DFT results

the reaction (EtCp)* → cyclo[C(CHCH3)CHCHCHCH]* + H* on Ir(211)
functional: RPBE//rev-vdW-DF2
remark: not checked against measurements
ΔE of reaction with adsorbates at infinite separation: -0.24 eV

layered hexagonal (held flat) Al0.75Sc0.25N with compensating vacancies on 4.17% of the cation sites and compensating vacancies on 4.17% of the N sites, fully relaxed, single Al34Sc12N46 SQS
functional: HSE06 on r²SCAN+rVV10 geometries
remark: not checked against measurements
valence band edge relative to the wurtzite VBM, with levels aligned at the anions: 0.31 eV
conduction-band offset relative to the wurtzite phase, aligned at the anions: -0.23 eV

the reaction cyclo[C(CH2CH3)CH2CH2CHCH]* → EtCpH* + H* on Ru/Si-terminated CsCl-type RuSi(110), EtCpH: 1-ethylcyclopentadiene
functional: r²SCAN+rVV10//rev-vdW-DF2
remark: not checked against measurements
ΔE of reaction with adsorbates at infinite separation: -0.04 eV

a-In–Ga–Zn–O with cation ratio In:Ga:Zn = 2:1:1, O atom (bonded to 1 In, 1 Ga and 1 Zn; to 2 In, 1 Ga and 1 Zn without the defect; 1.93 Å from the defect) at an O vacancy holding two H (charge +2; as one H on metal and a hydroxyl; the missing O was bonded to 2 In and 2 Zn; nearest metals Zn at 1.9 Å, In at 2.2 Å, In at 2.2 Å, Zn at 2.6 Å and Zn at 3.5 Å)
functional: HSE06 on r²SCAN geometries
remark: such values missed their lab check; a learned potential made the glass; the sign means little, as η is near 1
¹⁷O C_Q: -3.61 MHz